Simulation summary

BaPt2Al2 (space group I4/mmm), (101) surface, 8.0 Å film by GGA-PBEsol (remark: doubtful) → electronic density of states near the Fermi level (within about 0.2 eV) 0.662 states/eV per atom